| Crystal | Space group | System | Functional | Remark | Result |
|---|---|---|---|---|---|
| ZnSiAs2 | R3m | at 3 GPa | DFT (PBEsol) | - | density of states within about 0.2 eV of the Fermi level 0.147 states/eV per atom |
| Ga3BAsBi3 | Cm | - | DFT (LDA) | doubtful: it includes the strain energy of another functional's geometry | formation energy 0.18 eV/atom |